Zr8Cu2FeNi in P422, +5.4% shear strain between [001] and [110] | EAM (force field) | E_strained − E_unstrained: 8.448 meV/atom | shear stress τ: 2.788 GPa
anti-CdCl2-type cesium oxide in R-3m, +1.5% biaxial strain parallel to (0001) | r²SCAN+D3(BJ) | E_strained − E_unstrained: 1.103 meV/atom | mean in-plane stress (negative in compression): 0.373 GPa